DFT results

According to HSE, S on Ge's site next to interstitial F in diamond-cubic Ge (space group Fd-3m) (in its lowest form at each charge) (remark: a charge isn't stable at this strain) has an ε(+1/-1) − E_VBM at ΔV/V = +1.5% (hydrostatic) of 0.720 eV and a (+1/-1) charge transition level above the VBM at +1% strain under uniaxial stress along [110], most favorable defect orientation of 0.667 eV. At the HSE level, a molybdenum-on-gallium substitution (Mo_Ga) in GaAs (ground-state structure at each charge state q) (remark: the spin is unsure; a charge isn't stable at this strain) shows an ε(0/-1) − E_VBM at ΔV/V = +1.5% (hydrostatic) of 1.243 eV, a defect level (0/-1) above E_v with +2% biaxial strain in the (001) plane, in the energetically preferred orientation of 1.126 eV and a (0/-1) charge transition level above the VBM at +1% strain under uniaxial stress along [110], most favorable defect orientation of 1.212 eV. At the HSE level, Ca on Ga's site next to F on N's site in wurtzite GaN (space group P63mc) (in its lowest form at each charge) (remark: a charge isn't stable at this strain; not checked against measurements) shows an ε(+1/-1) − E_VBM at ΔV/V = +1.5% (hydrostatic) of 3.124 eV.